| Formula | Symmetry | System | Theory | Remark | Formation energy ΔEf with the Fermi level at the center of the bandgap [eV] |
|---|---|---|---|---|---|
| K2GeAs2 | Ibam, orthorhombic | potassium-site vacancy (V(K)), in the growth that favours it most | r2SCAN+rVV10 with HSE06 band edges | further charges may be stable | 0.84 |
| Sb2AsS2 | C2/m, monoclinic | antimony-site vacancy (V(Sb)), site 4i at 0.05 0 0.33, in the growth that favours it most | r2SCAN+rVV10 with HSE06 band edges | further charges may be stable | 1.20 |
| mazorite (tribarium phosphate) | - | nitrogen on the oxygen site (N(O)), site 18h at 0.15 0.85 0.57, in the growth that favours it most | r2SCAN with HSE06 band edges | - | 1.25 |
| olivine-type Mg2GeS4 | - | aluminum on the germanium site (Al(Ge)), in the growth that favours it most | r2SCAN with HSE06 band edges | - | 0.07 |
| MgB12C2 | Imma, orthorhombic | phosphorus on the carbon site (P(C)), in the growth that favours it most | r2SCAN with HSE06 band edges | - | 0.82 |
| Ca2SnO4 (calcium orthostannate) | Pbam, orthorhombic | nickel on the tin site (Ni(Sn)), in the growth that favours it most | r2SCAN with HSE06 band edges | further charges may be stable | 1.17 |
| sapphire (aluminium oxide) | - | nitrogen interstitial (N(i)), in the growth that favours it most | r2SCAN with HSE06 band edges | further charges may be stable | 8.15 |
| BaCl2·H2O | Pnma | O vacancy, in the growth that favours it most | r2SCAN with HSE06 band edges | further charges may be stable | 1.70 |
| orthorhombic LaYO3 | Pnma | F on O's site, site 8d at 0.19 0.57 0.69, in the growth that favours it most | r2SCAN with HSE06 band edges | further charges may be stable | -0.82 |
| Cd5SeS4 | R3m, rhombohedral | terbium on the cadmium site (Tb(Cd)), site 3a at 0 0 0.8, in the growth that favours it most | r2SCAN+rVV10 with HSE06 band edges | - | 0.50 |
| MgGeN2 (magnesium germanium nitride) | I-42d, tetragonal | lithium on the magnesium site (Li(Mg)), in equilibrium with the phases into which the crystal would decompose | r2SCAN with HSE06 band edges | further charges may be stable | 1.51 |
| Zn2TaN3 | Cmc21 | C on N's site, site 4a at 0 0.35 0.86, in equilibrium with the phases into which the crystal would decompose | r2SCAN with HSE06 band edges | - | 2.43 |